Simulation summary

| Crystal | Case | Theory | Remark | Result |
|---|---|---|---|---|
| bare monoclinic-phase ZrO₂ (1̄11) substrate | C atom (bonded to 2 H, C and Al; C-C 1.54 Å, C-Al 2.00 Å) of intact adsorbed AlEt3, coverage = 0.75/nm2 | r²SCAN ΔSCF on r²SCAN+rVV10 geometries | its lab check passed, but had no case like this | C 1s core-level binding energy (CLBE, from the surface's pre-adsorption vacuum level, aligned to one measured peak) 288.44 eV |
| bare (0001)-oriented β-Si₃N₄ surface | C atom (in C8H19N2Si; bonded to N and 3 C; one of 2 alike) of reacted SiH2(NHtBu)2 (split into C8H19N2Si (on N and Si), H (on Si) and 2 × H (on N)), coverage = 0.67/nm2 | HSE06 ΔSCF on r²SCAN+rVV10 geometries | its lab check passed, but had no case like this; the surface is metastable, as it has a lower form; other products may be lower | C 1s core-level binding energy (CLBE, from the surface's pre-adsorption vacuum level, aligned to one measured peak) 291.57 eV |
| hydroxylated monoclinic HfO2(-111), with 2.3 terminal OH, 2.3 bridging OH and 2.3 H2O per nm² | C atom (in C5H7O2; bonded to H and 2 C) of reacted acetylacetone (enol) (split into C5H7O2 (on Hf) and H (on O)), coverage 0.76 per nm² | HSE06 ΔSCF on r²SCAN+rVV10 geometries | its lab check passed, but had no case like this; other products may be lower | C 1s core-level binding energy (CLBE, from the surface's pre-adsorption vacuum level, aligned to one measured peak) 289.03 eV |
| (0001)-oriented α-Al₂O₃ with its surface hydroxylated to 15.3 bridging OH per nm² | C atom (in a molecule with no bond to the surface; bonded to O and 2 C; one of 6 alike) of intact adsorbed Ir(acac)3, coverage = 0.73/nm2 | PBEsol ΔSCF on r²SCAN+rVV10 geometries | its lab check passed, but had no case like this | C 1s core-level binding energy (CLBE, from the surface's pre-adsorption vacuum level, aligned to one measured peak) 290.96 eV |
| OH-terminated bixbyite In₂O₃(111) with a bridging OH density of 3.4 nm⁻² | C atom (in C9H21O3Ti; bonded to 3 H and C; one of 6 alike) of the adsorbed product of the step O-H* + Ti(OiPr)4 → O-Ti(OiPr)3* + iPrOH, coverage = 0.56/nm2 | HSE06 ΔSCF on r²SCAN+rVV10 geometries | its lab check passed, but had no case like this; the product may have lower forms | C 1s core-level binding energy (CLBE, from the surface's pre-adsorption vacuum level, aligned to one measured peak) 289.42 eV |
| clean (101̄0) surface of wurtzite ZnO | C atom (in C4H12NSi; bonded to 3 H and C; one of 2 alike) of the adsorbed product of the step SiH2(NEt2)2 → SiH2(NEt2)* + NEt2*, coverage = 0.75/nm2 | HSE06 ΔSCF on r²SCAN+rVV10 geometries | its lab check passed, but had no case like this; the product may have lower forms | C 1s core-level binding energy (CLBE, from the surface's pre-adsorption vacuum level, aligned to one measured peak) 290.40 eV |
| bare (100)-oriented silicon surface with asymmetric dimers in a primitive (2×2) pattern | C atom (bonded to 3 H and N; one of 4 alike) of intact adsorbed Zr(NEtMe)4, coverage = 0.42/nm2 | PBEsol ΔSCF on r²SCAN+rVV10 geometries | its lab check passed, but had no case like this; partly dissociated, with a bond stretched by over 18% | C 1s core-level binding energy (CLBE, from the surface's pre-adsorption vacuum level, aligned to one measured peak) 290.83 eV |
| bare Cu(100) | C atom (in C2H6N; bonded to 3 H and N; one of 2 alike) of the adsorbed product of the step Ti(NMe2)4 → Ti(NMe2)3* + NMe2*, coverage 0.99 per nm² | RPBE ΔSCF on r²SCAN+rVV10 geometries | its lab check passed, but had no case like this; the product may have lower forms | C 1s BE (vs. EF, one-point calibration to experiment) 285.23 eV |
| clean Ru(0001) | C atom (bonded to 3 H and C; one of 6 alike) of intact adsorbed 2,2,6,6-tetramethyl-3,5-heptanedione (enol), coverage = 0.63/nm2 | RPBE ΔSCF on r²SCAN+rVV10 geometries | its lab check passed, but had no case like this | C 1s BE (vs. EF, one-point calibration to experiment) 284.00 eV |
| clean AlN(101̄0) | C atom (bonded to 2 F, and to N and Al of the surface) of intact adsorbed CF2, coverage = 1.08/nm2 | PBEsol ΔSCF on r²SCAN+rVV10 geometries | its lab check passed, but had no case like this; at best metastable, as a reacted form is lower | C 1s core-level binding energy (CLBE, from the surface's pre-adsorption vacuum level, aligned to one measured peak) 293.21 eV |
| bare (101) surface of anatase TiO₂ | C atom (bonded to H, O and 2 C) of intact adsorbed iPrOH, coverage = 0.86/nm2 | HSE06 ΔSCF on r²SCAN+rVV10 geometries | - | C 1s core-level binding energy (CLBE, from the surface's pre-adsorption vacuum level, aligned to one measured peak) 292.22 eV |
| Si0.5Ge0.5(100), with OH on each dimer's Si and H on its Ge, on alternate sides of the row | C atom (in C5H13AlO; bonded to 3 H and Al; one of 2 alike) of reacted AlMe2(OiPr) (turned into C5H14AlO2 (with OH from the slab, on Si)), coverage 0.82 per nm² | PBEsol ΔSCF on r²SCAN+rVV10 geometries | its lab check passed, but had no case like this; one random arrangement of the alloy; other products may be lower | C 1s core-level binding energy (CLBE, from the surface's pre-adsorption vacuum level, aligned to one measured peak) 287.91 eV |